Simulation summary

Within r2SCAN+rVV10, the reaction H(g) + Cl* → HCl(g) (abstraction by a radical) at a surface Si atom on chlorine-passivated silicon (001) 2×1 surface at +3.0% strain parallel to the surface (surface cell area 2.51 nm²) (remark: not checked against measurements) is found to have an adsorption energy of the reactant before it reacts (negative values mean binding) of -0.07 eV, a reaction energy ΔE, separated reactants → separated products of -0.38 eV, a reaction energy from separated reactants to adsorbed products, before desorption of -0.59 eV and a desorption energy of the gas-phase product of 0.21 eV.
The reaction O-H* + SiH2I2 → O-SiHI2* + H2 (first ligand exchange) on α-cristobalite SiO$_{2}$(101) with a single-silanol density of 4.9 nm⁻² (1.63 nm² surface cell) was studied in HSE06-D3(BJ)//r2SCAN+rVV10 (remark: not checked against measurements), where its ΔE$_{ads}$ of the pre-reaction complex (negative when bound) equals -0.72 eV, its overall reaction energy ΔE (isolated reactants → isolated products) equals -1.31 eV, its reaction energy from isolated reactants to adsorbed products (before desorption) equals -1.39 eV and its E$_{des}$ of the gas-phase product equals 0.08 eV.
The etch step (*Si)SiF3 + HF(g) → *SiH + SiF4(g) (HF breaking the last Si-Si back bond; once the site has reacted with 2 HF) on Si0.5Ge0.5(100)-(2×1), with one H on each dimer atom (at the Si that starts bonded to F at 1.58, F at 1.59, F at 1.59 and Si at 2.33 Å, whose 2.33 Å bond breaks, 1.22 nm² cell) was studied in RPBE//r2SCAN+rVV10 (remark: not checked against measurements; one random arrangement of the alloy), where its ΔE$_{ads}$ prior to reaction (< 0 when bound) equals -0.01 eV.